Computed values

Task: estimate the r2SCAN result for MgCdSe2 [C2/m, No. 12].
Answer: volume per atom 22 A^3/atom

Task: estimate the r2SCAN result for In4AlBP2Bi4 [C222, No. 21] (superlattice with 2/2 periodicity).
Answer: volume per atom 30 A^3/atom

Q: What does PBEsol give for TaMoN [P4/nmm, No. 129]?
A: The E_form is -0.9 eV per atom.

Task: estimate the PBEsol result for Sr2Fe2BiAsN [Cm, No. 8] (superlattice with 1/1 periodicity) (remark: not the ground state; doubtful).
Answer: E_form -0.6 eV per atom

Q: What does r2SCAN+SOC give for Y2Si3Ge3 [C2/m, No. 12] (superlattice with 2/2 periodicity)?
A: The E_form is -0.4 eV per atom.

Task: estimate the HISS result for CoAgCu4 [C2/m, No. 12] (superlattice with 2/2 periodicity).
Answer: net spin moment 0.3 Bohr magnetons per atom

In experiments on MnSe2 (P-3m1), the saturation moment per atom is 1.3 μB (monolayer, film, approximate, MBE-grown on GaSe-seeded GaAs).
Task: estimate the LDA result for 1T-MnSe2.
Answer: net spin moment 0.8 Bohr magnetons per atom

Task: estimate the N12-SX result for an isolated sheet of HfBiTe (bilayer, parallel stacking, Te over Hf).
Answer: computed band gap 0.0 eV

Task: estimate the DD-PBE0+SOC result for CdHgC2N4 [R-3m, No. 166] (superlattice with 1/1 periodicity).
Answer: computed band gap 2.9 eV

Q: What does HSE06@PBE give for an isolated sheet of In2SeS (bilayer, parallel stacking, S over In) (remark: doubtful)?
A: The VBM depth below vacuum is 6.1 eV.

Task: estimate the PET-OMat-S (machine-learned potential) result for MnFePtNi3 [Pmmm, No. 47] (superlattice with 2/2 periodicity).
Answer: E_form -0.1 eV per atom

Q: What does r2SCAN give for Sr2HgSn [P4/mmm]?
A: The computed band gap is 0.0 eV.

Task: estimate the HSE06 result for CeSnO4 [P4/mmm, No. 123] (superlattice with 1/1 periodicity).
Answer: computed band gap 2.1 eV

Q: What does PET-OMAD-S (machine-learned potential) give for Mg2Au4AlGa [P-6m2, No. 187] (superlattice with 2/2 periodicity)?
A: The volume per atom is 18 A^3/atom.

Q: What does PBEsol give for LuAgTe2 [P-3m1]?
A: The E_form is -0.8 eV per atom.

Task: estimate the HSE06 result for MoPt2 [I4/mmm, No. 139].
Answer: electronic density of states near the Fermi level (within about 0.4 eV) 0.508 states/eV per atom, Hill shear modulus 129.0 GPa, E_Hill 336.3 GPa, C11 541.1 GPa, C12 109.8 GPa and C13 206.9 GPa

Q: What does MGGAC give for Lu2H2ClI3 [P3m1, No. 156]?
A: The CBM effective mass is 0.91 mₑ.

Q: What does PET-OMAD-S (machine-learned potential) give for WBC [P2/c, No. 13] (superlattice with 2/2 periodicity)?
A: The B_0 is 358 GPa.

Task: estimate the PET-OMAD-S (machine-learned potential) result for Sr2InSi [Amm2, No. 38].
Answer: volume per atom 31 A^3/atom

Task: estimate the r2SCAN result for V2RuPt [Pmmm, No. 47] (superlattice with 3/3 periodicity).
Answer: volume per atom 14 A^3/atom

Task: estimate the TPSS result for Si [P43212].
Answer: median of the energy distribution of optical transitions 2.928 eV

Task: estimate the HSEsol result for Ti2CrCo [P4/mmm, No. 123].
Answer: computed band gap 0.0 eV

Q: What does PET-MAD-S 1.6 (machine-learned potential) give for Ag2AsPSe2 [P21/m] (1 + 1 superlattice)?
A: The elastic-constant Debye temperature T_D is 152.3 K.

Q: What does PET-OMAD-S (machine-learned potential) give for Ta2NbMo3 [R-3m, No. 166]?
A: The E_form is 0.0 eV per atom.